## NbSiO4 in I41/amd
harmonic phonons (r2SCAN, with PBEsol+U's Born charges) results
lowest optical phonon at Γ (negative if imaginary) by r2SCAN: 134 cm⁻¹
highest phonon at Γ without the LO shift by r2SCAN: 1064 cm⁻¹
lowest phonon among the waves that double the cell (negative if imaginary) by r2SCAN: 120 cm⁻¹
most imaginary phonon (negative, or 0 if there is none) by r2SCAN: 0 cm⁻¹
top of the phonon spectrum by r2SCAN: 1131 cm⁻¹
mean phonon frequency by r2SCAN: 483 cm⁻¹

## Na3CuO2 in Ibam
r2SCAN, harmonic results
lowest optical phonon at Γ (negative if imaginary) by r2SCAN: 103 cm⁻¹
highest phonon at Γ without the LO shift by r2SCAN: 535 cm⁻¹
lowest phonon among the waves that double the cell (negative if imaginary) by r2SCAN: 67 cm⁻¹
most imaginary phonon (negative, or 0 if there is none) by r2SCAN: 0 cm⁻¹
top of the phonon spectrum by r2SCAN: 599 cm⁻¹
mean phonon frequency by r2SCAN: 256 cm⁻¹

## IrAg8La7O16 in R-3m
r2SCAN, harmonic results
lowest optical phonon at Γ (negative if imaginary) by r2SCAN: 6 cm⁻¹
highest phonon at Γ without the LO shift by r2SCAN: 614 cm⁻¹
lowest phonon among the waves that double the cell (negative if imaginary) by r2SCAN: 15 cm⁻¹
most imaginary phonon (negative, or 0 if there is none) by r2SCAN: 0 cm⁻¹
top of the phonon spectrum by r2SCAN: 614 cm⁻¹
mean phonon frequency by r2SCAN: 248 cm⁻¹

## WIn6O12 in R-3
r2SCAN+rVV10, harmonic results
lowest optical phonon at Γ (negative if imaginary) by r2SCAN: 94 cm⁻¹
highest phonon at Γ without the LO shift by r2SCAN: 825 cm⁻¹
lowest phonon among the waves that double the cell (negative if imaginary) by r2SCAN: 54 cm⁻¹
most imaginary phonon (negative, or 0 if there is none) by r2SCAN: 0 cm⁻¹
top of the phonon spectrum by r2SCAN: 827 cm⁻¹
mean phonon frequency by r2SCAN: 338 cm⁻¹